Computed values

| compound | space group | system | theory | remark | result | experimental value |
|---|---|---|---|---|---|---|
| Ba₃O₂Te | Immm | - | r2SCAN | - | net magnetization 0.00 μ_B/atom | - |
| α-PdCl2 | Pnnm | - | r2SCAN+rVV10 | - | formation enthalpy -0.66 eV/atom | formation enthalpy = -41.39 kcal/mol (orthorhombic, 298 K) |
| TbTaOs₂ | Fm-3m | - | r2SCAN | 4f moments left out | net magnetization 0.00 μ_B/atom | - |
| Nb₆As₅Se₈Br | P1 | - | a learned potential, on a structure that the potential relaxed and DFT didn't | - | volume after relaxation with a machine-learning interatomic potential instead of DFT 18.78 Å3/atom; MLIP formation energy (MLIP-relaxed structure, no DFT relaxation) -0.752 eV/atom; energy relative to competing phases from a machine-learning potential, on a geometry optimized with the potential but not with DFT 70 meV atom⁻¹ | - |
| GdNi₄B₄ | P4₂/n | - | r2SCAN | the magnetic order is undecided | net magnetization 0.80 μ_B/atom | - |
| Pb₃MgNb₂O₉ | Cmmm | - | r2SCAN | without LO-TO splitting | ω_max(Γ) 818 cm^-1 | - |
| Ti₂CuSb₃ | P-4m2 | double counting: fixed, kelvin: 600 | PBEsol+DMFT at 600 K with a fixed double counting, paramagnetic | - | paramagnetic DMFT band gap 0.0 eV; DMFT mass enhancement 1/Z 1.2; DMFT electronic specific heat coefficient per formula unit 15.7 mJ/(mol K²); largest screened local moment along one axis from paramagnetic DMFT 0.3 μB; largest DMFT instantaneous local moment m_inst along the spin quantisation axis 1.67 μB | - |
| K₃B₆O₁₀Br | R3m | - | at 0 K, r2SCAN | - | max. clamped EO coefficient r_ij 1.07 pm/V; max. n³r^S/ε (ε parallel to the field) 0.84 pm/V; maximum clamped electro-optic figure of merit n³r 4.3 pm/V | - |
| YHgBi | P4/nmm | - | r2SCAN+rVV10 | - | net magnetization 0.00 μ_B/atom | - |
| Sc(NH2)3 | P-1 | - | r2SCAN+D3 | - | formation enthalpy -0.69 eV/atom | - |
| half-Heusler LiMgSb | - | - | PBEsol | - | ρ 3.53 g/cm³ | - |
| TeCl2 | Pnn2 | - | r2SCAN+D4 | - | net magnetization 0.00 μ_B/atom | - |
| ScRu₂Sb | Fm-3m | - | r2SCAN | metallic, and in good metals electrons carry most of the heat | Debye-averaged speed of sound 3.85 km s⁻¹; maximum sound velocity over all directions 6.15 km s⁻¹; minimum acoustic velocity v_min over all propagation directions 3.39 km s⁻¹; polycrystalline specific acoustic impedance ρv_L 58.1 MRayl; κ_min (Cahill, 300 K) 0.99 W/m·K | - |
| Ba(BH₄)I | R3m | - | r2SCAN | - | mean atomic volume 18.3 Å3/atom | - |
| Li3PdH3 | P4/mmm | - | r2SCAN | - | formation enthalpy -0.44 eV/atom | - |
| ScGaP2S6 | R3 | - | r2SCAN+rVV10 | - | net magnetization 0.00 μ_B/atom | - |